Computed values

| formula | system | theory | remark | result |
|---|---|---|---|---|
| amorphous oxide with a metal composition of In:Ga:Zn = 4:2:3 | In atom (bonded to 6 O; 2.60 Å from the defect) at interstitial H (charge -1; as a hydroxyl; nearest metals In at 2.6 Å, In at 2.8 Å, Zn at 2.8 Å, In at 2.9 Å and Zn at 3.0 Å) | r²SCAN | not checked against measurements; a learned potential made the glass; it may ionize in a larger cell; metals trap two of the electrons, and in HSE06 such forms are almost never as stable as charge +1; without the cell's charged background, about 0.2 eV higher per unit of positive charge; with the core hole its sign may differ | In 1s XPS binding energy shift (initial-state approximation) referenced to the mean of all In sites in the defect-free film -0.68 eV; initial-state In 1s core-level binding energy shift relative to the same atom in the defect-free structure -0.13 eV |
| cassiterite (SnO$_2$) | $\mathrm{Mg_{Sn}}$ center, charge 0, spin 1, about C2v symmetry, nucleus: Mg with 6 O at 2.01 to 2.22 Å, part of the defect, 2.22 Å from the atom with the most spin | PBEsol on HSE06 geometries | not a gapped ground state in this method | ²⁵Mg quadrupolar coupling constant C$_Q$ 5.75 MHz; Voronoi atomic spin population ρ -0.007 electrons |
| the reaction Al(acac)Cl2* → Al(acac)Cl* + Cl* on Al/Rh-terminated RhAl(110) | acac: acetylacetonate | harmonic transition-state theory on rev-vdW-DF2 | this method missed its lab check on barriers | log10 of the rate constant of the forward reaction in s⁻¹ at 200 °C 8.6; log10 of the rate constant of the forward reaction in s⁻¹ at 300 °C 9.3; log10 of the rate constant of the forward reaction in s⁻¹ at 400 °C 9.8; log10 of the reverse rate coefficient in s⁻¹ per surface site at 300 °C, for unit coverages of the reacting species 6.6; log10 of the reactive sticking coefficient at 300 °C 0.0 |
| gas-phase DEA reaction ReO$_3$H + e⁻ → ReO$_2$H⁻ + O | - | B2GP-PLYP-D3(BJ)//ωB97X-D3(BJ) | not checked against measurements | thermochemical reaction threshold ΔE(0 K) 4.49 eV |